Simulation summary

Cr5B3 (I4/mcm) was studied in r2SCAN, where its electronic DOS in a window of about ±0.4 eV centered on the Fermi energy equals 0.724 states/eV per atom.

Within PBEsol, In2GaAl3N6 (Cm) (+4.5% shear strain between [100] and [010]) is found to have a mean distance to the closest neighbouring atom of 1.938 Å, a shortest bond length from Ga to its first coordination sphere of 1.937 Å and a longest Ga–X distance (X = first-shell neighbor) of 2.019 Å.

A freestanding sheet of HfTi2Se6 (uniaxial ΔL/L0 = -1.2% along the in-plane direction orthogonal to a shortest lattice vector) was studied in PET-OMat-S (machine-learned potential), where its E(ε) − E(0) equals 0.917 meV/atom and its uniaxial membrane stress (negative in compression) equals -0.682 N/m.

Y3ScIn2N6 (Pmmm) (biaxially strained by +2% in the (001) plane) was studied in PBEsol, where its E(ε) − E(0) equals 11.77 meV/atom and its direction-averaged in-plane stress σip (positive for tension) equals 7.120 GPa.

NbSnS2Se2 (P-6m2) was studied in LDA (remark: doubtful: it includes the strain energy of another functional's geometry), where its formation energy from the elements equals -0.56 eV atom⁻¹.

CsRbMg2Cl6 (P-6m2) was studied in PBE, where its cell length a equals 7.337 Å, its c equals 6.241 Å, its mass density equals 2.738 g/cm³, its mean distance to the closest neighbouring atom equals 2.746 Å, its shortest bond length from Cl to its first coordination sphere equals 2.514 Å and its longest Cl–X distance (X = first-shell neighbor) equals 2.517 Å.

BaCdW2O8 (I-4) was studied in PET-MAD-S 1.6 (machine-learned potential), where its wavenumber of the lowest-lying optical phonon at the Brillouin zone centre (negative if imaginary) equals 55.09 cm^-1.

Within MACE-MPA-0 (machine-learned potential), LaRh2As2 (P4/nmm) is found to have a V/N of 18.9 Å³/atom.